DFT results

BaMg2Cu2 in I4/mmm | LDA (remark: doubtful: it includes the strain energy of another functional's geometry) | formation energy 0.00 eV per atom
Cs2SnH6 in P-3m1 | LDA (remark: doubtful) | hole mass (harmonic mean over directions) 0.691 m_e
NbAu4 in I4/m, -2.4% uniaxial strain along [001] | PBEsol | volume 16.9 Å³ per atom
Ag2B2SSe3 in C2 | LDA | mean electron effective mass 0.31 electron masses